First-principles data

PBEsol gives In₇P₂As₃Sb₂ (R3m, No. 160) an enthalpy of formation of -0.13 eV per atom.

LDA predicts that Sn₃Si₂ (Imm2, No. 44) has a volume per atom of 28.0 Å3/atom.

LAK gives SnGeSiO₆ (P312, No. 149) an enthalpy of formation of -2.23 eV per atom.

HSE06 gives TaPt₆Al (P4/mmm, No. 123) a mean density of states in a window of roughly ±0.2 eV centred on E_F of 0.116 states/eV per atom, a G_VRH of 111.0 GPa, a VRH Young's modulus of 292.0 GPa, a C11 of 376.6 GPa, a C12 of 214.8 GPa and a C13 of 204.3 GPa.